{"compound": "Fm-3m Ca(100) on P-43m Cu3VSe4(100)", "method": "r2SCAN+rVV10 with HSE06 band edges", "remark": "this method failed a lab check: a barrier's change between two metals on one substrate", "electron barrier [eV]": 0.325, "hole barrier [eV]": 1.37}
{"compound": "Ni3Sn4 (001) [C2/m]/Sb2Se3 (100) [Pnma] interface", "method": "r2SCAN+rVV10 with HSE06 band edges", "remark": "this method failed a lab check: a barrier's change between two metals on one substrate", "electron barrier [eV]": 0.168, "hole barrier [eV]": 1.17}
{"compound": "ScB2 (10-11) [P6/mmm]/BeO (11-20) [P6_3mc] interface", "method": "r2SCAN+rVV10 with HSE06 band edges", "remark": "this method failed a lab check: a barrier's change between two metals on one substrate", "electron barrier [eV]": 4.72, "hole barrier [eV]": 4.87}
{"compound": "Ag (111) [Fm-3m]/TeO3 (0001) [R-3c] interface", "method": "r2SCAN+rVV10 with HSE06 band edges", "remark": "this method failed a lab check: a barrier's change between two metals on one substrate", "electron barrier [eV]": -0.103, "hole barrier [eV]": 3.25}
{"compound": "Im-3m Fe(110) on Aea2 Si2CN4(100)", "method": "r2SCAN+rVV10 with HSE06 band edges", "remark": "this method failed a lab check: a barrier's change between two metals on one substrate", "electron barrier [eV]": 3.11, "hole barrier [eV]": 2.66}
{"compound": "Cr (110)/Al2SiO5 (101) (andalusite type) stack", "method": "r2SCAN+rVV10 with HSE06 band edges", "electron barrier [eV]": 2.52}
{"compound": "Cu (110) [Fm-3m]/Sr3SiO5 (101) [P4/ncc] interface, lattice match 2", "method": "r2SCAN+rVV10 with HSE06 band edges", "remark": "this method failed a lab check: a barrier's change between two metals on one substrate", "electron barrier [eV]": 2.55, "hole barrier [eV]": 3.06}
{"compound": "P63/mmc Er(10-11) on Ibam Ba2ZnAs2(010)", "method": "r2SCAN+rVV10 with HSE06 band edges", "remark": "this method failed a lab check: a barrier's change between two metals on one substrate; 4f levels left out", "electron barrier [eV]": 0.132, "hole barrier [eV]": 0.985}
{"compound": "Cu (100) [Fm-3m]/ZnSnAs2 (100) [I-42d] interface", "method": "r2SCAN+rVV10 with HSE06 band edges", "remark": "this method failed a lab check: a barrier's change between two metals on one substrate", "electron barrier [eV]": 0.394, "hole barrier [eV]": 0.249}
{"compound": "Rh (001)/ZrO2 (210) (polar orthorhombic hafnia structure) stack", "method": "r2SCAN+rVV10 with HSE06 band edges", "electron barrier [eV]": 2.29}
{"compound": "Cu (100) [Fm-3m]/Sr4P2O (001) [I4/mmm] interface", "method": "r2SCAN+rVV10 with HSE06 band edges", "remark": "this method failed a lab check: a barrier's change between two metals on one substrate", "electron barrier [eV]": 0.509, "hole barrier [eV]": 1.40}
{"compound": "Ni3S2 (01-12) [R32]/Bi2MgO6 (110) [P4_2/mnm] interface", "method": "r2SCAN+rVV10 with HSE06 band edges", "remark": "this method failed a lab check: a barrier's change between two metals on one substrate", "electron barrier [eV]": -0.928, "hole barrier [eV]": 2.00}
{"compound": "HoHg (111) [Pm-3m]/MnPS3 (001) [C2/m] interface", "method": "r2SCAN+rVV10 with HSE06 band edges", "remark": "this method failed a lab check: a barrier's change between two metals on one substrate; 4f levels left out", "electron barrier [eV]": 0.960, "hole barrier [eV]": 2.03}
{"compound": "Ta3AlC2 (0001) [P6_3/mmc]/SrBi2Ta2O9 (110) [Cmc2_1] interface", "method": "r2SCAN+rVV10 with HSE06 band edges", "remark": "this method failed a lab check: a barrier's change between two metals on one substrate", "electron barrier [eV]": 0.786, "hole barrier [eV]": 2.95}
{"compound": "NiAl (110)/Al2O3 (01−12) (corundum structure) stack", "method": "r2SCAN+rVV10 with HSE06 band edges", "electron barrier [eV]": 3.94}
{"compound": "Pm-3n Nb3Ge(110) on Fm-3m Na2S(110), fit 2", "method": "r2SCAN+rVV10 with HSE06 band edges", "remark": "this method failed a lab check: a barrier's change between two metals on one substrate", "electron barrier [eV]": 0.137, "hole barrier [eV]": 3.45}
{"compound": "PdCoO2 (0001) [R-3m]/PbBi2S4 (001) [Pnma] interface, lattice match 2", "method": "r2SCAN+rVV10 with HSE06 band edges", "remark": "this method failed a lab check: a barrier's change between two metals on one substrate", "electron barrier [eV]": -0.296, "hole barrier [eV]": 1.58}
{"compound": "BaMoO3 (110) [Pm-3m]/InP (110) [F-43m] interface", "method": "r2SCAN+rVV10 with HSE06 band edges", "remark": "this method failed a lab check: a barrier's change between two metals on one substrate", "electron barrier [eV]": -0.0612, "hole barrier [eV]": 1.44}
{"compound": "Fm-3m Ir2P(110) on Pm-3m RbCaF3(110), fit 2", "method": "r2SCAN+rVV10 with HSE06 band edges", "remark": "this method failed a lab check: a barrier's change between two metals on one substrate", "electron barrier [eV]": 3.52, "hole barrier [eV]": 5.20}
{"compound": "InAlAs2 (110)–TiGe2 interface", "method": "r2SCAN with HSE06 band edges", "remark": "this method failed a lab check: a barrier's change between two contacts on one III–V crystal; this method failed a lab check: a barrier's change between two nitrides or other such compounds on Si or Ge", "electron barrier [eV]": 0.548, "hole barrier [eV]": 0.812}
{"compound": "Rh (111)/LaScO3 (100) (orthorhombic perovskite type) stack", "method": "r2SCAN+rVV10 with HSE06 band edges", "electron barrier [eV]": 2.81}
{"compound": "HfRu (110) [Pm-3m]/ZnS (110) [F-43m] interface", "method": "r2SCAN+rVV10 with HSE06 band edges", "remark": "this method failed a lab check: a barrier's change between two metals on one substrate", "electron barrier [eV]": 0.510, "hole barrier [eV]": 2.89}
{"compound": "Zr (0001) [P6_3/mmc]/ZnAl2Te4 (100) [I-4] interface", "method": "r2SCAN+rVV10 with HSE06 band edges", "remark": "this method failed a lab check: a barrier's change between two metals on one substrate", "electron barrier [eV]": 1.46, "hole barrier [eV]": 0.738}
{"compound": "Ir (001)/Bi2O3 (−101) (bismite type) stack", "method": "r2SCAN+rVV10 with HSE06 band edges", "electron barrier [eV]": 1.80}
{"compound": "Ti2AlC (0001) [P6_3/mmc]/SiC (111)B [F-43m] interface", "method": "r2SCAN+rVV10 with HSE06 band edges", "remark": "this method failed a lab check: a barrier's change between two metals on one substrate", "electron barrier [eV]": -0.141, "hole barrier [eV]": 2.36}
{"compound": "LaCu2 (10-11) [P6/mmm]/ZnV2O6 (10-1) [C2/m] interface", "method": "r2SCAN+rVV10 with HSE06 band edges", "remark": "this method failed a lab check: a barrier's change between two metals on one substrate", "electron barrier [eV]": 0.429, "hole barrier [eV]": 3.15}
{"compound": "Co (0001) [P6_3/mmc]/MoTe2 (0001) [P6_3/mmc] interface", "method": "r2SCAN+rVV10 with HSE06 band edges", "remark": "this method failed a lab check: a barrier's change between two metals on one substrate", "electron barrier [eV]": 0.418, "hole barrier [eV]": 0.791}
{"compound": "Al (100) [Fm-3m]/MgO (100) [Fm-3m] interface", "method": "r2SCAN+rVV10 with HSE06 band edges", "remark": "this method failed a lab check: a barrier's change between two metals on one substrate", "electron barrier [eV]": 3.49, "hole barrier [eV]": 3.21}
{"compound": "Cu (001)/NaCl (001) (rock salt type) stack", "method": "r2SCAN+rVV10 with HSE06 band edges", "electron barrier [eV]": 2.82}
{"compound": "Ag (111)/BaO (001) (rock salt type) stack", "method": "r2SCAN+rVV10 with HSE06 band edges", "electron barrier [eV]": 2.34}
{"compound": "monolayer ZrSe2 on a Pd (110) electrode", "method": "r2SCAN+rVV10 with HSE06 band edges", "remark": "this method failed a lab check: a barrier's change between two contacts, against spectra", "electron barrier [eV]": 0.455, "hole barrier [eV]": 0.588}
{"compound": "BaNb4O6 (001) [P4/mmm]/LaOF (001) [P4/nmm] interface", "method": "r2SCAN+rVV10 with HSE06 band edges", "remark": "this method failed a lab check: a barrier's change between two metals on one substrate", "electron barrier [eV]": 3.00, "hole barrier [eV]": 3.40}